Computed values

Within r²SCAN+rVV10, Ge1 Ni1 S3 (Amm2) is found to have a Ni–S nearest-neighbor distance of 2.19 angstrom and a Ge–S nearest-neighbor distance of 2.21 angstrom.
Ba2 Ca2 O1 Sb2 (I4/mmm) was studied in r²SCAN+rVV10, where its band gap pressure coefficient equals -58.0 meV/GPa, its computed hydrostatic deformation potential of the gap (dE_g/dlnV) equals 2.61 eV, its computed V(∂E<sub>g</sub>^dir/∂V) equals 2.61 eV and its bulk modulus of elasticity equals 45.1 GPa.
Cl1 Er1 O4 W1 (C2/m) was studied in DFT (r2SCAN), where its mean atoms-in-molecules (AIM) basin volume for Er equals 12.7 Å3, its mean atoms-in-molecules (AIM) basin volume for W equals 11.4 Å3, its mean atoms-in-molecules (AIM) basin volume for O equals 15.8 Å3 and its mean atoms-in-molecules (AIM) basin volume for Cl equals 30.3 Å3.
In the lab, Ru1 Sb1 Te1 (P21/c) shows a band gap of 0.5 eV. Ru1 Sb1 Te1 (P2<sub>1</sub>) was studied in hybrid DFT (HSE06), where its computed band gap equals 1.42 eV.